Cu3La3Sb4 (I-43d, no. 220), temperature: 300 K
functional: DFT (r2SCAN)
four-phonon percentage of the total scattering rate of heat-carrying phonons: 7

Ga2RhCo (Fm-3m, no. 225)
functional: r2SCAN+SOC
orbital moment of Co for a-axis magnetisation: 0.047 μ_B

Mg2BaLi2Ge2 (R-3m, no. 166), valence-band holes
functional: r2SCAN+SOC
remark: The undoped crystal's own electrons and holes change the coefficient by 10 μV/K or more up to 10²⁰ per cm³ at 300 K, up to 10²⁰ at 600 K and up to 10²⁰ at 900 K, and the second set's often at heavier doping and lower temperature too. Those values, of which some even have their sign reversed, hang on the overlap, and on giving electrons and holes the same relaxation time. r2SCAN can close a real gap. HSE06 gives these bands no gap
Seebeck coefficient S at T = 900 K and doping concentration 1e+20 cm⁻³: -2 μV/K

Ca3ZrSi2O9 (P21/c), Nb on Zr's site, in the growth that favours it most
functional: r2SCAN with HSE06 band edges
formation energy for EF in the middle of the band gap: -0.56 eV

AuPtSr5 (P2_1/m, no. 11), 197Au Mössbauer spectroscopy
functional: DFT (r2SCAN)
gold quadrupole splitting Δ: -1.08 mm/s
electric field gradient (EFG) Vzz at gold nuclei: -10.2 ×10²¹ V/m²
electric field gradient asymmetry η at the gold nucleus: 0.00

Ir3CoFe (R3m, no. 160)
functional: r2SCAN+SOC
mL(Co) with spins along the c direction: 0.105 μ_B
orbital moment of Fe for a-axis magnetisation: 0.085 μ_B
orbital moment of Co for a-axis magnetisation: 0.064 μ_B

Mg3SeS2 (Immm, no. 71), native Se interstitial (Se_i)
functional: r2SCAN with HSE06 band edges
transition level ε(+2/+1) measured from the VBM: 0.10 eV
transition level ε(+1/0) measured from the VBM: 0.69 eV

SnO(SO4) (C2/c), at 300 K
functional: DFT (r2SCAN)
phonon frequency below which 50% of the heat is carried: 66 cm-1
phonon frequency below which 90% of the heat is carried: 230 cm-1

Zr2C (P-3m1)
functional: DFT (r2SCAN)
electric field gradient (EFG) Vzz at zirconium nuclei: 1.46 ×10²¹ V/m²
magnitude of CQ(Zr): 6.20 MHz
highest-frequency Zr NQR line: 1.86 MHz
electric field gradient (EFG) Vzz at carbon nuclei: 0.12 ×10²¹ V/m²

NiSi(101)/Si(111) interface with Zr substituted for Ni, 0.97×10¹⁴/cm²
functional: DFT (r2SCAN)
remark: another sort of site lies lower; an idealized interface; this method failed its lab check
ΔE_seg (NiSi bulk → interface): -2.75 eV
electron barrier change due to interface doping, ΦBn(doped) − ΦBn(clean): 0.06 eV

Sc2Ba2O5 (P4/mmm, no. 123), valence-band holes
functional: HSE06+SOC
maximum S²σ/τ at 300 K for abs(S) ≥ 100 μV/K: 8.6 ×10¹⁰ W/(m K² s)

OsK2Cs3O6 (C2/m, no. 12)
functional: DFT (r2SCAN)
electric field gradient (EFG) Vzz at osmium nuclei: 23.5 ×10²¹ V/m²
electric field gradient asymmetry η at the osmium nucleus: 0.77

SiO2 (silica) (P2_1/c, no. 14), temperature: 300 K
functional: DFT (r2SCAN)
cutoff frequency for 50% of the phonon heat transport in 100 nm grains: 120 cm-1
cutoff frequency for 90% of the phonon heat transport in 100 nm grains: 469 cm-1

GaP3O9 (P21/c), at 600 K
functional: DFT (r2SCAN)
cutoff frequency for 50% of the phonon heat transport in 100 nm grains: 75 cm-1
cutoff frequency for 90% of the phonon heat transport in 100 nm grains: 319 cm-1

Fe6TiP4 (P-6m2, no. 187)
functional: r2SCAN+SOC
MAE density: -0.11 MJ/m³
E_MCA: -0.015 meV per magnetic atom

Zr(PO4)F (C2/c), Nb on Zr's site, in the growth that favours it most
functional: r2SCAN with HSE06 band edges
formation energy for EF in the middle of the band gap: 0.12 eV